Computed values

| Compound | Symmetry | System | Method | Remark | Result |
|---|---|---|---|---|---|
| KGaSSe | C2/m, No. 12 | - | r²SCAN | doubtful: it includes the strain energy of another functional's geometry | formation energy -1.00 eV atom⁻¹ |
| D022 tantalum trialuminide | - | -0.5% isotropic strain within the (100) plane | HSE | without LO-TO splitting | highest-frequency Γ mode without LO–TO splitting 367 cm^-1 |
| Ag$_2$CaPbCl$_6$ | R3, No. 146 | - | DFT-LDA | - | formation energy -1.36 eV atom⁻¹ |
| InGa$_3$As$_2$Sb$_2$ | Amm2, No. 38 | - | optB88-vdW | - | average volume per atom 28.2 Å^3/atom |